LDA predicts that ordered HgTe0.25Se0.75 (P-43m, cubic) has a maximum zone-centre phonon frequency ω_max of the modelled cell of 186.0 1/cm and a ΔH_mix relative to HgSe (F-43m) and HgTe (F-43m) of 7.481 meV atom⁻¹.
r2SCAN+D3(BJ) predicts that ScBr2Cl (Pm, monoclinic) has a maximum zone-centre phonon frequency ω_max of the modelled cell of 331.9 1/cm.
r2SCAN+D3(BJ) gives trigonal Se (P3121) a maximum zone-centre phonon frequency ω_max of the modelled cell of 252.0 1/cm.
MACE-MPA-0 (machine-learned potential) gives ordered RbPbCl1.5I0.5Br (Pmm2, orthorhombic) a maximum zone-centre phonon frequency ω_max of the modelled cell of 230.9 1/cm.
SevenNet-0 (machine-learned potential) predicts that CsRbSnBr4Cl2 (I-4m2, tetragonal) has a maximum zone-centre phonon frequency ω_max of the modelled cell of 266.2 1/cm and a ΔH_mix relative to CsRbSnBr6 (F-43m) and CsRbSnCl6 (F-43m) of 1.616 meV atom⁻¹.
GGA-PBEsol gives a sheet of CdSbO3 a maximum zone-centre phonon frequency ω_max of the modelled cell of 645.7 1/cm.
GGA-PBEsol gives magnesium silicon nitride (MgSiN2) (P3m1, trigonal) a maximum zone-centre phonon frequency ω_max of the modelled cell of 1039 1/cm.
r2SCAN+D3(BJ) gives LaScBr4Cl2 (Pm) a maximum zone-centre phonon frequency ω_max of the modelled cell of 252.8 1/cm.
GGA-PBEsol predicts that AlBN2 (P-4m2, tetragonal) has a maximum zone-centre phonon frequency ω_max of the modelled cell of 939.6 1/cm.
GGA-PBE predicts that 3C-germanium carbide has a maximum zone-centre phonon frequency ω_max of the modelled cell of 726.9 1/cm.
PET-MAD-S 1.6 (machine-learned potential) gives Mg3Al (P63/mmc) a maximum zone-centre phonon frequency ω_max of the modelled cell of 286.0 1/cm.
MACE-MPA-0 (machine-learned potential) predicts that ZnCdSnO4 (Pmc21, orthorhombic) has a maximum zone-centre phonon frequency ω_max of the modelled cell of 619.3 1/cm.